Simulation summary

Crystal	Space group	Method	Result
V3W4Mo4	I4/mmm	r2SCAN	density 12.75 g/cm³; energy above competing phases 28 meV/atom; cohesive energy 6.30 eV/atom; states at Fermi level 0.47 per eV per atom
Sr<sub>3</sub>Si<sub>2</sub>As<sub>4</sub>	C2/c	r²SCAN+rVV10	binding energy of a hydrogen-like donor 40.4 meV; orbital radius of a hydrogen-like donor 11.8 Å; static permittivity that screens a point charge 14.3
La3Ga3Al2SnO14	P321	r2SCAN	density 5.62 g/cm³; energy above competing phases 17 meV/atom; cohesive energy 5.98 eV/atom
Sc<sub>8</sub>PtIn<sub>23</sub>	P4/mmm	r2SCAN	bulk modulus 70 GPa